Simulation summary

Calculations on the gas-phase reaction cyclo[CH2CH2CHCHCHCHCHCH] → cyclo[CH2CHCHCHCHCHCHCH] + H with a collision-limit estimate on r2SCAN-D4//PBE0-D3(BJ) with Lindemann falloff (remark: not checked against measurements) yield a log10 of an upper bound on the rate constant in s⁻¹ (300 °C, in 100 Pa of N2) of -2.6.